First-principles data

iodine transfer to the surface (TiI4* → TiI3* + I*) on Si-terminated C54-TiSi2(111) with an initial Ti adatom density of 17.6 nm⁻², 1.36 nm² cell by harmonic transition-state theory on optB88-vdW//rev-vdW-DF2 (remark: the same calculation in rev-vdW-DF2 missed its lab check on clean surfaces' barriers; an adsorbed state may be short-lived; it may split as it lands; may be too fast, as any rise to the separated fragments isn't counted) → log10 of the forward rate constant in s⁻¹ (200 °C) 11.5, log10 of the forward rate constant in s⁻¹ (300 °C) 11.7, log10 of the forward rate constant in s⁻¹ (400 °C) 11.9
gaseous Mg(acac)2(CO), acac: acetylacetonato by PBE0-D3(BJ) → dipole moment 0.42 D, HOMO energy -6.60 eV, calculated HOMO-LUMO gap 5.36 eV, zero-point energy 610.2 kJ/mol, standard entropy at 298 K 635 J/(mol K), harmonic wavenumber of the strongest infrared band 1653 cm-1
diamond cubic Si, Zn_Si-Cu_i, in its lowest form at each charge by DFT-r2SCAN → transition level above valence band (0/-1) 0.21 eV, pressure coefficient of the transition level's height above the valence band (0/-1) -5 meV/GPa, pressure coefficient of the transition level's depth below the conduction band (0/-1) -13 meV/GPa
gas-phase ion-pair formation e⁻ + SiH(OEt)2 → Si(OEt)2⁺ + H⁻ + e⁻ by CCSD(T)//ωB97X-D3(BJ) (remark: not checked against measurements) → thermochemical threshold energy at 0 K 9.36 eV
gas-phase ion-pair formation e⁻ + AsH2(tBu) → AsH(tBu)⁺ (rearranged) + H⁻ + e⁻ by CCSD(T)//ωB97X-D3(BJ) (remark: not checked against measurements) → thermochemical threshold energy at 0 K 10.15 eV
(001)Si/Si4O5N2 structure, Si atom (bonded to 1 H at 1.62 Å, 2 O at 1.70 Å and 2 Si at 2.36 to 2.42 Å; bonded to the added H; 0.6 Å into the Si from the interface) at interstitial H (charge -1; 1.4 Å into the Si from the interface) in a stack by DFT-HSE06 (remark: one small model of the interface) → intrinsic-atomic-orbital (IAO) charge of Si (ground state) 0.92 e
gas-phase reaction ZnCl2 + HF → ZnFCl + HCl by transition-state theory on PBE0-D3(BJ) (remark: not checked against measurements; the saddle lies below the separated products; the barrier from the reactants' complex may be much higher) → log10 of the rate per molecule in s⁻¹ under 100 Pa of the co-reactant (200 °C) 0.3, log10 of the rate per molecule in s⁻¹ under 100 Pa of the co-reactant (300 °C) 1.0, log10 of the rate per molecule in s⁻¹ under 100 Pa of the co-reactant (400 °C) 1.5
amorphous InGaZnO4 of low density (5.53 g/cm³), H atom (neighbours Zn at 1.66 Å (which has 3 O), Zn at 1.68 Å (3 O); nearest O at 2.67 and 2.83 Å) at an O vacancy holding one H (charge +1; as H on metal; the missing O was bonded to 1 In and 2 Zn; nearest metals Zn at 1.5 Å, Zn at 1.6 Å, In at 2.5 Å, Ga at 2.9 Å and Zn at 3.4 Å) by HSE06 on r2SCAN geometries (remark: such values missed their lab check, which had only other elements; a learned potential made the glass) → quadrupole coupling C_Q of ²H 0.060 MHz, field-gradient asymmetry η 0.58
metathesis reaction ScBr3 + AlH3 → ScHBr2 + AlH2Br in the gas phase by collision-limit rate theory on PW6B95-D3(BJ)//ωB97X-D3(BJ) (remark: not checked against measurements; no saddle was found, and the real rate may be far lower; the pair may be trapped as a complex) → log10 of an upper bound on the rate constant in cm³ molecule⁻¹ s⁻¹ (100 °C, high-pressure limit) -16.6, log10 of an upper bound on the rate constant in cm³ molecule⁻¹ s⁻¹ (200 °C, high-pressure limit) -14.7, log10 of an upper bound on the rate constant in cm³ molecule⁻¹ s⁻¹ (300 °C, high-pressure limit) -13.4, log10 of an upper bound on the rate constant in cm³ molecule⁻¹ s⁻¹ (400 °C, high-pressure limit) -12.4
gas-phase abstraction Al(CH3CH(CH3)O)(CH3)2 + OH → Al(CH3C(CH3)O)(CH3)2 + H2O by ωB97M-V//ωB97X-D3(BJ) → reaction enthalpy at 298 K -104.0 kJ/mol, Gibbs energy of reaction at 100 °C and 1 bar -108.3 kJ/mol, Gibbs energy of reaction at 200 °C and 1 bar -109.6 kJ/mol, Gibbs energy of reaction at 300 °C and 1 bar -110.9 kJ/mol, Gibbs energy of reaction at 400 °C and 1 bar -112.3 kJ/mol
gas-phase reaction MgEt2 + NH3 → MgEt(NH2) + C2H6 by ωB97M(2)//PBE0-D3(BJ) (remark: not checked against measurements) → reaction enthalpy at 298 K -91.7 kJ/mol
Hf2PdSb3 (space group P-4m2), r2SCAN structure by r2SCAN + spin-orbit coupling → ballistic conductance per area (across the (001) plane) 0.166 ×10¹⁵ S/m², ballistic conductance per area (across the (100) plane) 0.436 ×10¹⁵ S/m², ballistic conductance per area (across the (110) plane) 0.386 ×10¹⁵ S/m², ballistic conductance per area (across the (101) plane) 0.408 ×10¹⁵ S/m², ballistic conductance per area (across the (111) plane) 0.375 ×10¹⁵ S/m²
bare Ru(0001) surface, reaction Mo(cht)(CO)3 → C10H7MoO3* + H* (by C-H scission; Mo(cht)(CO)3 = tricarbonyl(cycloheptatriene)molybdenum), 1.01 nm² cell by r2SCAN+rVV10 (remark: this method missed its lab check on barriers; the adsorbed molecule has a nearly broken bond) → activation barrier (from the adsorbed state) 1.01 eV
amorphous HfO2 surface bearing 6.7 OH groups per nm², reaction BuPO3H2 → O2P(OH)Bu* + H* (by O-H scission; BuPO3H2 = butylphosphonic acid), 1.19 nm² cell by HSE06-D3(BJ)//r2SCAN+rVV10 (remark: r2SCAN+rVV10 missed its lab check on barriers; a lower path may exist; one patch of a glass that a learned potential made) → activation barrier (from the adsorbed state) 0.01 eV, transition-state energy (relative to the separated reactants) -2.32 eV
amorphous SiBCN with 8% H (modelled as Si28B24N54C8H10), reaction Si-N + H2 → Si-H + H-N of one molecule with one Si-N bond, at one 1.74 Å bond picked as typical, with the attacked Si bonded to 4 N, and the leaving N to 1 B and 2 Si at angles of 116° and 121° to the bond by transition-state theory on r2SCAN+rVV10 (remark: not checked against measurements; the glass is a bond-switching model; other bonds change too; this glass's gap and easiest reactions may be those of defects; may be several orders of magnitude too high; the attacked bond doesn't fully break; no tunnelling or back reaction) → log10 of the rate constant in s⁻¹ (once the molecule is beside the bond, 25 °C) -17.6, log10 of the rate per bond in s⁻¹ (in equilibrium with the gas at 1 bar, 25 °C) -32.2
amorphous indium zinc oxide with an atomic In:Zn ratio of 1:1, Zn atom (bonded to 4 O; to 5 O without the defect; 3.51 Å from the defect) at interstitial H (charge +1; as a hydroxyl; nearest metals Zn at 2.2 Å, Zn at 2.3 Å, In at 2.4 Å, Zn at 2.8 Å and In at 2.9 Å) by HSE06 on r2SCAN geometries (remark: such values missed their lab check; a learned potential made the glass) → quadrupole coupling C_Q of ⁶⁷Zn 24.6 MHz